DFT results

[r²SCAN] Y4P3Bi [Pm-3m]: lattice constant a = 5.858 Å, calculated density = 5.432 g cm⁻³, ⟨dNN⟩ = 2.929 Å
[HSE06+D3(BJ)] C8H7PO2 [P21]: calculated band gap = 3.51 eV
[WC] HfAuAg [I4mm]: DOS near EF (about ±0.2 eV) = 0.510 states/eV per atom, mean Fermi speed = 2.454 10⁵ m/s
[MACE-MPA-0 (machine-learned potential)] GaIn4As2Sb3 [I-4m2], +2% uniaxial strain along [100]: atomic volume = 32.4 Å3/atom
[PET-MAD-S 1.6 (machine-learned potential)] VHfCN [R3m]: atomic volume = 10.4 Å3/atom
[MEAM (force field)] MnCo3Ni12 [P4/mmm] (remark: without LO-TO splitting): top zone-centre optical mode = 318 cm^-1
[PBEsol] Ag7In [Fm-3m]: ΔHf = -0.04 eV/atom
[r²SCAN] ZrS5 [Cmcm]: calculated band gap = 0.00 eV
[r²SCAN] Zr3TiSb4 [P3m1]: C33 = 148.4 GPa, C44 = 92.27 GPa, Poisson's ratio νH in the Hill approximation = 0.282, aggregate compressional wave velocity VP = 4.848 km s⁻¹, transverse wave speed cT in a polycrystalline solid = 2.670 km s⁻¹, Debye temperature ΘD from the average sound velocity = 306.5 K
[PBEsol] Cr2GaC MAX phase [P63/mmc]: atomic volume = 10.7 Å3/atom
[PET-OMat-S (machine-learned potential)] TlInSn2Bi2 [P1]: G_Hill = 8.32 GPa, E_VRH = 23.25 GPa, highest Gamma-point phonon wavenumber of the calculated cell = 91.56 cm^-1, total-energy difference E − E(ordered Pm) = 0.514 meV per atom, Poisson's ratio νH in the Hill approximation = 0.397, aggregate compressional wave velocity VP = 2.340 km s⁻¹
[BLYP] CsAgCdSe2 [I-4m2], with the lattice vectors of CsAgCdTe2: calculated smallest direct gap = 0.581 eV
[MACE-MPA-0 (machine-learned potential)] HfMnAg [I4mm] (remark: doubtful: it relaxed to a cell whose proportions differ from the given one's by over 8%): B0 = 99 GPa
[SCAN] TiNb4 [I4/m], at p = 6 GPa: DOS near EF (about ±0.2 eV) = 1.459 states/eV per atom
[PET-OMat-S (machine-learned potential)] CsLaS2 [R-3m], ε_biax = +0.8% in the (11-20) plane: energy relative to the unstrained structure = 0.970 meV per atom, mean biaxial stress (tension positive) = 0.574 GPa
[r²SCAN] Ta3Sb2 [R-3m]: atomic volume = 21.2 Å3/atom